Simulation summary

HSE06 predicts that stannous chlorofluoride [Pnma, orthorhombic] has a theoretical E_gap of 4.26 eV.
r²SCAN+rVV10 predicts that CoIr₂Zn₅ [Pbam, orthorhombic] has a theoretical E_gap of 0.00 eV.
HSEsol gives CaZn₂P₂ [P3̄m1, trigonal] a theoretical E_gap of 1.43 eV.
r²SCANh predicts that MgZn₂AsP [P3m1, trigonal] has a theoretical E_gap of 1.10 eV.